Simulation summary

BaLaTi2N5 [P4/mmm, No. 123] / WC / density of states within about 0.2 eV of the Fermi energy 0.602 states/eV per atom
Sr2TiNbO6 [I4/m, No. 87] / vdW-DF2 / density of states within about 0.2 eV of the Fermi energy 0.253 states/eV per atom
Au2GeS3 [Imm2, No. 44] / MS-PBEl (remark: doubtful: it relaxed to a cell whose proportions differ from the given one's by over 8%) / density of states within about 0.2 eV of the Fermi energy 0.158 states/eV per atom
Pt4CoAl5 [P4/mmm, No. 123], sheared by +3% between the [001] and [100] axes / PBEsol / density of states within about 0.2 eV of the Fermi energy 0.380 states/eV per atom / spin polarisation of the electronic states near the Fermi level 1.83 % / maximum atom-resolved spin moment 0.686 Bohr magnetons / strain energy per atom 3.732 meV atom⁻¹ / shear stress 2.864 GPa
Ti2ZnGa3 [Cmmm, No. 65] / HSE06 / density of states within about 0.2 eV of the Fermi energy 0.307 states/eV per atom / polycrystalline shear modulus in the Voigt-Reuss-Hill approximation 80.88 GPa / E_VRH 197.6 GPa / ν_VRH 0.222 / longitudinal sound velocity v_l (polycrystalline) 5.809 km s⁻¹ / polycrystalline transverse sound velocity 3.474 km s⁻¹
Ta2AlC MAX phase [P63/mmc, No. 194], pressure: 15 GPa / M11-L / density of states within about 0.2 eV of the Fermi energy 0.277 states/eV per atom
TaTiCu [P4/nmm] / MGGAC / density of states within about 0.2 eV of the Fermi energy 0.728 states/eV per atom
D022 TaPd3 / LDA (VWN) / density of states within about 0.2 eV of the Fermi energy 0.370 states/eV per atom / average Fermi velocity 5.190 10⁵ m/s